First-principles data

monoclinic HfO2 (P21/c, no. 14), complex formed by Sn replacing Hf and a F interstitial, charge -1, atom: Sn with 7 O at 2.01 to 2.43 Å, part of the defect; PBEsol ΔSCF on r²SCAN geometries (remark: such values missed their lab check, which had only other elements); Sn 3d core-level binding energy shift relative to substitutional Sn on the Hf site in charge state 0 -0.28 eV
diamond cubic Si, complex formed by a substitutional Sn impurity and a Li interstitial, charge +1, atom: Sn with 4 Si at 2.52 to 2.58 Å and 1 Li at 2.78 Å, part of the defect; r²SCAN ΔSCF (remark: such values missed their lab check, which had only other elements; one k-point can split like atoms by about 0.3 eV); Sn 3d core-level binding energy shift relative to substitutional Sn on the Si site in charge state 0 0.42 eV; Sn 3d initial-state CLS vs. Sn_Si (q = 0) 0.43 eV; final-state contribution to the Sn 3d core-level shift relative to Sn on the Si site in charge state 0 -0.01 eV
rutile SnO2, native O interstitial, charge 0, atom: Sn with 7 O at 2.01 to 2.20 Å, 2.2 Å from the defect; HSE06 ΔSCF on r²SCAN geometries (remark: such values missed their lab check, which had only other elements); EB(Sn 3d) − EB(Sn 3d, perfect crystal) 0.21 eV
InGaZnO4 (P2/m), Sn on Ga's site next to a vacancy of Ga, Ga and Zn ordered in rows, charge -2, atom: Sn with 5 O at 1.95 to 2.07 Å, part of the defect; HSE06 ΔSCF on r²SCAN geometries (remark: such values missed their lab check, which had only other elements); Sn 3d core-level binding energy shift relative to substitutional Sn on the Ga site in charge state +1 -1.45 eV